formula, space group, system, theory, remark, result
In₂GaPAs₂, Cm, "ε_[001] = -1%, uniaxial", GGA-PBEsol, -, longest As bond length in the first coordination shell 2.641 Å; mean transverse strain ε_trans 0.266 %
GeAs₂S₂Te₂, Cm, -, GGA-PBEsol, doubtful: the result may have an error that comes from the set-up or the analysis, longest As bond length in the first coordination shell 3.228 Å
Ga₅AlP₄As₂, Cm, ε_biax = -1.5% in the (100) plane, GGA-PBEsol, -, longest As bond length in the first coordination shell 2.429 Å; out-of-plane strain ε⊥ for the (100) orientation 1.364 %
Co₂PAs, Pmc2₁, ε_biax = -2.4% in the (001) plane, GGA-PBEsol, -, longest As bond length in the first coordination shell 2.370 Å; out-of-plane strain ε⊥ for the (001) orientation 2.239 %